With PBEsol+DMFT, we obtain for bismuth incorporated on the nickel sublattice (BiNi) in NiRh₂S₄ (space group I4₁/amd, No. 141) (1 out of 4) a maximum long-time d-shell magnetic moment in the paramagnetic phase of 0.280 Bohr magnetons and a highest instantaneous on-site magnetic moment of the d electrons of 1.210 Bohr magnetons.
Calculations on MnAl₂Ge (space group Cmcm, No. 63) with PBEsol+DMFT yield a maximum long-time d-shell magnetic moment in the paramagnetic phase of 0.654 Bohr magnetons, a highest instantaneous on-site magnetic moment of the d electrons of 1.963 Bohr magnetons and a mass enhancement factor of 1.912.
Calculations on carbon incorporated on the boron sublattice (CB) in Mg₂CrRh₅B₂ (space group P4/mbm, No. 127) (1 out of 8) with PBEsol+DMFT (remark: not the ground state) yield a maximum long-time d-shell magnetic moment in the paramagnetic phase of 3.081 Bohr magnetons and a highest instantaneous on-site magnetic moment of the d electrons of 3.452 Bohr magnetons.
With PBEsol+DMFT, we obtain for a freestanding sheet of Pd₅SnTe₂ (space group I4/mmm, No. 139) (1-layer) a maximum long-time d-shell magnetic moment in the paramagnetic phase of 0.027 Bohr magnetons, a highest instantaneous on-site magnetic moment of the d electrons of 0.724 Bohr magnetons and a mass enhancement factor of 1.032.